DFT results

rev-vdW-DF2//r2SCAN+rVV10 run on H2O2 on Si(100)-(2×1) with each dimer atom capped by a single F, coverage 0.85 per nm², reacted: split into 2 × OH (on Si), 1 O-O bond opened (remark: not checked against measurements; other products may be lower) finished: reactive adsorption energy from the gas (negative if exothermic) = -5.58 eV
r2SCAN+rVV10 run on CO/a-SiO2 (dried surface, strained exposed Si, 1.4 free OH nm⁻²), coverage 0.69 per nm², reacted: its C on 1 O and 1 Si, inserted into a surface bond, and in the surface 1 Si-O bond opened (remark: this method missed its lab check; one small patch, and a learned potential made the glass; the surface is metastable, as it has a lower form; other products may be lower) finished: reactive adsorption energy from the gas (negative if exothermic) = -0.68 eV
rev-vdW-DF2//r2SCAN+rVV10 run on SiMe3(OMe) adsorbed on bare α-Al2O3(0001), coverage 0.73 per nm², reacted: split into SiC3H9O (on Al and O) and CH3 (on Al), 1 Si-C bond opened (remark: not checked against measurements; other products may be lower) finished: reactive adsorption energy from the gas (negative if exothermic) = -1.87 eV